DFT results

formula; symmetry; case; functional; remark; result
Pb3TiO5; P21; lead-site sodium; the study of a defect (r²SCAN, against HSE06's band edges, with one trapped carrier's self-interaction removed); -; defect's formation energy in mid-gap, under the growth that favours it 0.20 eV
Tl2MoF5; Pnma; -; r²SCAN+U; -; "density 7.05 g/cm³; energy above competing phases -20 meV/atom"
TiMnB3; Cmcm; (010) surface; DFT-r2SCAN; on (010), next to Mn; energy of H2O's fragments side by side in r2SCAN -0.77 eV
CaFeTeO6; C2; -; r²SCAN+rVV10; -; bulk modulus 112 GPa